Simulation summary

## the reaction CH2NH* → CH2* + NH* on Mo(111)
RPBE//rev-vdW-DF2 results
remark: not checked against measurements
reaction energy with each species adsorbed separately: -0.28 eV